Task: estimate the a collision-limit estimate on ωB97M-V//PBE0-D3(BJ) result for the gas-phase reaction BHCl2 → BCl2 + H (remark: not checked against measurements).
Answer: log10 of an upper bound on the high-pressure rate constant in s⁻¹ (200 °C) -32.2, log10 of an upper bound on the high-pressure rate constant in s⁻¹ (300 °C) -23.7 and log10 of an upper bound on the high-pressure rate constant in s⁻¹ (400 °C) -17.6

Task: estimate the a collision-limit estimate on r²SCAN-D4//PBE0-D3(BJ) result for the gas-phase reaction [AlH2(vinyl)]2 → 2 AlH2(vinyl) (remark: not checked against measurements).
Answer: log10 of an upper bound on the high-pressure rate constant in s⁻¹ (200 °C) 3.0, log10 of an upper bound on the high-pressure rate constant in s⁻¹ (300 °C) 5.9 and log10 of an upper bound on the high-pressure rate constant in s⁻¹ (400 °C) 7.9